Computed values

Within GGA-PBE, CuPt-type In0.5Ga0.5P is found to have a cell volume per atom of 24 Å³ per atom. Within MACE-MPA-0 (machine-learned potential), Pb3Si3N8 (P-6, #174) is found to have a cell volume per atom of 14 Å³ per atom. B2NP (P-6m2) was studied in DFT-LDA, where its cell volume per atom equals 13 Å³ per atom. Within GGA-PBEsol, RbPb2PBr2 (P-6m2, #187) (under biaxial strain of +2% in the (0001) plane) is found to have a cell volume per atom of 32 Å³ per atom. Within GGA-PBE, Sr2ZrPbO6 (Fm-3m, #225) is found to have a cell volume per atom of 15 Å³ per atom. Within GFN1-xTB (tight binding), InGaAlP3 (P3m1, #156) is found to have a cell volume per atom of 23 Å³ per atom. ordered CdS0.5Se0.5 (P3m1, #156) (under biaxial strain of -1.5% in the (11-20) plane) was studied in GGA-PBE, where its cell volume per atom equals 28 Å³ per atom. Within GFN1-xTB (tight binding), ordered W0.25Mo0.75S2 (P-6m2, #187) (under biaxial strain of -1.6% in the (0001) plane) (remark: doubtful: it relaxed to a cell whose proportions differ from the given one's by over 8%) is found to have a cell volume per atom of 17 Å³ per atom.